{"formula": "lithium vanadium chloride (LiV2Cl5)", "sg": "C222_1, orthorhombic", "xc": "r²SCAN+U", "E_f [eV atom⁻¹]": -1.66}
{"formula": "ZrTiCo2 intermetallic", "sg": "Fm-3m, cubic", "case": "non-spin-polarized", "xc": "DFT (r2SCAN)", "E_f [eV atom⁻¹]": -0.14}
{"formula": "ScCu2Ge2", "sg": "I4/mmm", "xc": "DFT (r2SCAN)", "E_f [eV atom⁻¹]": -0.41}
{"formula": "MgZnS2", "sg": "R-3m", "xc": "r²SCAN+rVV10", "E_f [eV atom⁻¹]": -1.18}
{"formula": "calcium magnesium zinc phosphide (CaMg4ZnP4)", "sg": "P3m1, trigonal", "xc": "r²SCAN+rVV10", "E_f [eV atom⁻¹]": -0.87}
{"formula": "potassium uranium sulfide (K2US4)", "sg": "I4/mmm, tetragonal", "xc": "r²SCAN+rVV10", "E_f [eV atom⁻¹]": -1.45}
{"formula": "disilver telluride", "sg": "P2_1/m, monoclinic", "xc": "DFT-PBE", "E_f [eV atom⁻¹]": 0.03, "experiment": "Ag2Te (orthorhombic): formation enthalpy -36 kJ/mol (298 K)"}
{"formula": "cobalt metal", "sg": "P6_3/mmc, hexagonal", "xc": "DFT (r2SCAN)", "E_f [eV atom⁻¹]": 0.02, "experiment": "Co (face-centered cubic, Fm-3m): formation enthalpy 0.11 kcal/mol (298 K, relative to hexagonal Co)"}
{"formula": "MgCd2PI3", "sg": "Pm, monoclinic", "xc": "r²SCAN+rVV10", "E_f [eV atom⁻¹]": -0.67}
{"formula": "B2SeS", "sg": "P3m1, trigonal", "xc": "r²SCAN+rVV10", "E_f [eV atom⁻¹]": -0.32}
{"formula": "Ca3(CN2)Te2", "sg": "C2/m, monoclinic", "xc": "DFT (r2SCAN)", "E_f [eV atom⁻¹]": -1.42}
{"formula": "(PCl4)(ClO4)", "sg": "I-4", "xc": "r²SCAN+D4", "E_f [eV atom⁻¹]": -0.46}